Simulation summary

## amorphous indium gallium zinc oxide with an atomic ratio of In:Ga:Zn = 3:1:1, In atom (bonded to 5 O; to 6 O without the defect; 2.63 Å from the defect) at an O vacancy holding one H (charge -1; as H on metal; the missing O was bonded to 4 In; nearest metals In at 2.1 Å, In at 2.1 Å, In at 2.5 Å, In at 2.6 Å and In at 2.8 Å)
r2SCAN meta-GGA results
remark: not checked against measurements; a learned potential made the glass; it may ionize in a larger cell; metals trap two of the electrons, and in HSE06 such forms are almost never as stable as charge +1; without the cell's charged background, about 0.2 eV higher per unit of positive charge; with the core hole its sign may differ
initial-state indium 1s core-electron binding energy minus its mean value in the film without defects: 0.15 eV
initial-state In 1s core-level binding energy shift relative to the same atom in the defect-free structure: 0.00 eV